Computed values

RbLi2F3 (Immm) by DD-r²SCANH+SOC → calculated Eg^dir 13.32 eV
CaMgBiBr (R-3m), in the unit cell of CaMgBiI by rVV10 → calculated Eg^dir 0.971 eV
LaFClI (R3m), (0001)-plane biaxial strain: -1.5% by TPSSh → calculated Eg^dir 3.819 eV
In3Al2P4Bi (R3m) by M05 → calculated Eg^dir 0.920 eV